crystal	method	remark	log10 of the doping limit in cm⁻³
WS2–MoS2 alloy (40% MoS2) doped with Nb to 10^20.55 cm⁻³, grown at 1100 °C, anion share 0.85 and a hydrogen partial pressure of 10^−2 bar, with a post-growth anneal at 500 °C	VASP (PBEsol with hybrid band edges)	hydrogen from H2 or its compound with the anion, whichever gives it the lower chemical potential; in holes, at the solubility limit	20.53
SnS:Tl ([Tl] = 10^18.75 cm⁻³, growth temperature 400 °C, anion share 1)	VASP (PBEsol with hybrid band edges)	in holes, at the solubility limit	20.21
GaSb:Be ([Be] = 10^18.85 cm⁻³, growth temperature 700 °C, anion share 0.54)	VASP (PBEsol)	in holes, at the solubility limit	20.41
Ge, doped with 10^20.22 cm⁻³ Al, grown at 900 °C	our DFT code (r²SCAN)	in holes, at the solubility limit	20.84
BP:Be ([Be] = 10^19.05 cm⁻³, growth temperature 1100 °C, anion share 1)	VASP (PBEsol)	in holes, at the solubility limit	18.55
AlGaN:Si (Al content 80%, Si concentration 10^19.5 cm⁻³, T_growth = 900 °C, Δμ(N) = −0.75 eV)	VASP (PBEsol, Makov-Payne)	the most electrons that any dose of the donor gives	18.59
InAs–GaAs alloy (47% GaAs) doped with Mg to 10^16.1 cm⁻³, grown at 750 °C, anion share 0.2 and a hydrogen partial pressure of 10^−1 bar, with a post-growth anneal at 400 °C	VASP (PBEsol)	in holes, at the solubility limit	19.62
GaSb doped to 10^19.56 cm⁻³ with zinc, grown at 550 °C in 10^−1 bar of hydrogen with the anion chemical potential a fraction 0.75 of the way from the anion-poor to the anion-rich limit, and subsequently annealed at 400 °C	HSE (33% exact exchange) defect energies in mass action	in holes, at the solubility limit	20.42